Simulation summary

Within r2SCAN+U+rVV10, the cadmium manganese chloride CdMn2Cl6 (P-31m, #162) is found to have a Neel temperature of 7.4 K, a mean field temperature of 14 K, a Curie Weiss temperature of 12 K, a magnon bandwidth of 2.8 meV, a fastest magnon speed of 0.14 km/s and a slowest magnon speed of 0.11 km/s.
Within r²SCAN, the Ca-Rh-Ga compound CaRh2Ga9 (P6/mmm, #191) is found to have a nearest neighbours (Rh–Ga) of 2.34 Å and a nearest neighbours (Ca–Ga) of 3.39 Å.
Within r²SCAN, the Sc-Pt-Au-Zn compound Sc4Pt2AuZn (R-3m, #166) is found to have an elastic constant (C11) of 188 GPa, an elastic constant (C12) of 97.6 GPa, an elastic constant (C13) of 88.1 GPa, an elastic constant (C33) of 170 GPa, an elastic constant (C44) of 37.2 GPa and an elastic constant (C14) of -9.9 GPa.
Within r2SCAN+rVV10, C7H3N2O6Rb (C2/c, #15) is found to have an electrons per atom (filled shells, Rb 4p) of 6.0, a band centre from the valence band top (filled shells, Rb 4p) of -8.46 eV, an electrons per atom (filled shells, C 2p) of 2.5, a band centre from the valence band top (filled shells, C 2p) of -4.99 eV, an electrons per atom (filled shells, O 2p) of 4.5 and a band centre from the valence band top (filled shells, O 2p) of -3.14 eV.
Lu7Pd2Te2 (Imm2) was studied in r²SCAN, where its mean Bader basin volume (Lu) equals 19.4 Å³, its mean Bader basin volume (Pd) equals 34.7 Å³ and its mean Bader basin volume (Te) equals 37.2 Å³.
Within r²SCAN, the molybdenum boride MoB3 (R-3m, #166) is found to have a colour CIELAB (L*) of 73, a colour CIELAB (a*) of 1, a colour CIELAB (b*) of -7 and a colour CIELAB (C*) of 7.
Within r²SCAN, CaMg2Pt2 (P4/mbm) is found to have a calculated band gap of 0.00 eV.
Within r2SCAN+rVV10, ZnInGaSe4 (I-4) is found to have a bulk modulus of 44 GPa.
Within r2SCAN+U, CsNa2Fe3(P2O7)2Cl (C2/c, #15) is found to have an energy above hull of 0.0 meV/atom and a density of 3.66 g/cm³.
Within r2SCAN+rVV10, Rb2LiInP2 (Ibam) is found to have a quadrupole coupling size (Li) of 0.090 MHz, a highest NQR line (Li) of 0.049 MHz, a field gradient Vzz (In) of -1.75 ×10²¹ V/m², a field gradient's asymmetry (In) of 0.17, a quadrupole coupling size (In) of 32.8 MHz and a highest NQR line (In) of 5.45 MHz.
Within r²SCAN, the strontium aluminum oxide SrAl12O19 (P63mc, #186) is found to have a mean Bader charge (Sr) of 1.64 e, a mean Bader charge (Al) of 2.58 e and a mean Bader charge (O) of -1.72 e.
the Mn-Co-Ru-Al compound MnCoRuAl (F-43m, #216) was studied in r²SCAN, where its nearest neighbours (Co–Al) equals 2.54 Å, its nearest neighbours (Mn–Co) equals 2.54 Å and its nearest neighbours (Mn–Ru) equals 2.54 Å.
Within r²SCAN, the Fe-Rh-Al compound FeRh4Al5 (P4/mmm, #123) is found to have a states at the Fermi level per eV per atom of its element (Fe 3d) of 0.77, a states at the Fermi level per eV per atom of its element (Rh 4d) of 0.22 and a states at the Fermi level per eV per atom of its element (Al 3p) of 0.085.
Within r2SCAN+U, the nickel scandium aluminum oxide NiScAlO4 (Imma, #74) is found to have a gap slope with pressure of 4.9 meV/GPa, a calculated gap slope with log volume of -0.99 eV, a calculated least direct gap slope with log volume of -1.01 eV, a log moment slope with log volume of 0.01 and a hydrostatic bulk modulus of 201 GPa.
the Ta-V-Mo compound Ta2V3Mo4 (C2/m, #12) was studied in r²SCAN, where its mean Bader basin volume (Ta) equals 16.9 Å³, its mean Bader basin volume (V) equals 11.6 Å³ and its mean Bader basin volume (Mo) equals 17.4 Å³.
the tantalum manganese gallium carbide TaMnGaC (P-3m1, #164) was studied in r²SCAN, where its nearest neighbours (Mn–C) equals 2.01 Å, its nearest neighbours (Ta–C) equals 2.16 Å and its nearest neighbours (Mn–Ga) equals 2.67 Å.
Within r2SCAN+rVV10, Sn4Sb2AsSe (Fmm2) is found to have an electrons per atom (filled shells, Sn 5s) of 1.6, a band centre from the Fermi level (filled shells, Sn 5s) of -6.73 eV, an electrons per atom (filled shells, Sn 5p) of 2.2, an electrons per atom (filled shells, Sb 5s) of 1.6, a band centre from the Fermi level (filled shells, Sb 5s) of -9.38 eV and an electrons per atom (filled shells, Sb 5p) of 3.3.
the Ba-Zn compound BaZn3 (P63/mmc, #194) was studied in r²SCAN, where its formation energy equals -0.18 eV/atom.
Within r2SCAN+rVV10, CsSbBr6 (C2/m, #12) (remark: elastically unstable) is found to have an elastic constant (C46) of 1.4 GPa.
Within r²SCAN, the yttrium scandium phosphide YScP (I4/mmm, #139) is found to have a calculated band gap of 0.00 eV.
CdV2(P2O7)2 (P-1, #2) was studied in r2SCAN+U, where its magnetic moment equals 0.19 μB/atom.
Within r2SCAN+rVV10, C7H5Br2NO (P212121) is found to have a mean Bader basin volume (C) of 10.2 Å³, a mean Bader basin volume (H) of 5.7 Å³, a mean Bader basin volume (O) of 16.8 Å³, a mean Bader basin volume (N) of 13.1 Å³ and a mean Bader basin volume (Br) of 35.5 Å³.
Within r2SCAN+rVV10, the calcium indium chloride Ca3In2Cl8 (C2/m, #12) is found to have a mean Bader charge (Ca) of 1.59 e, a mean Bader charge (In) of 0.83 e and a mean Bader charge (Cl) of -0.80 e.
the lanthanum nickel silicide La2Ni5Si4 (Fmmm, #69) was studied in r²SCAN, where its unscreened plasma energy of free electrons equals 3.81 eV, its least unscreened plasma energy over polarisations equals 3.58 eV, its lowest plasmon equals 15.55 eV, its sunlight absorbed by an opaque piece equals 48 %, its daylight through a 10 nm film equals 34 % and its width of hyperbolic range equals 0.00 eV.
Within r2SCAN+rVV10 shifted to the HSE06 gap, Y4SeS5 (Immm) is found to have a refractive index at 589 nm (along a) of 2.60, a refractive index at 589 nm (along b) of 2.72 and a refractive index at 589 nm (along c) of 2.59.
Within r²SCAN, the Cu-Ga compound Cu7Ga (Fm-3m, #225) is found to have a permittivity at 633 nm (ε1) of -12 and a permittivity at 633 nm (ε2) of 7.1.
the Sc-Nb-Ni-Sn compound ScNbNi2Sn2 (Pmn21, #31) was studied in r²SCAN, where its distance to the next valence band equals 0.03 eV.
Within r²SCAN, the Ca-La-Ga compound Ca2LaGa4 (Immm, #71) is found to have a colour CIELAB (L*) of 75, a colour CIELAB (a*) of 0.00, a colour CIELAB (b*) of 0.00 and a colour CIELAB (C*) of 0.00.
Within r²SCAN, the Ba-Zn-In compound BaZn2In (R3m, #160) is found to have a plasma frequency of 4.44 eV, a rms Fermi velocity of 5.52 ×10⁵ m/s, a resistivity times mean free path of 17.3 ×10⁻¹⁶ Ω m², a lowest plasma frequency of 2.75 eV, a highest plasma frequency of 5.08 eV and a resistivity times mean free path along best axis of 14.2 ×10⁻¹⁶ Ω m².
Within r²SCAN, the Sr-Pd-In compound Sr2Pd3In6 (P-62m, #189) is found to have a bulk modulus of 62 GPa.
Within r²SCAN, the Li-Y-Pt-Ga compound LiYPt2Ga2 (P-3m1, #164) is found to have a reflectance (450 nm) of 44 %, a reflectance (550 nm) of 62 %, a reflectance (633 nm) of 58 % and a reflectance (650 nm) of 57 %.
the Co-Ru-Ir compound Co2RuIr2 (P-3m1, #164) was studied in r²SCAN, where its electrons per atom (filled shells, Co 3d) equals 7.7, its band centre from the Fermi level (filled shells, Co 3d) equals -2.76 eV, its electrons per atom (filled shells, Ru 4d) equals 7.2, its band centre from the Fermi level (filled shells, Ru 4d) equals -3.35 eV, its electrons per atom (filled shells, Ir 5d) equals 7.9 and its band centre from the Fermi level (filled shells, Ir 5d) equals -3.85 eV.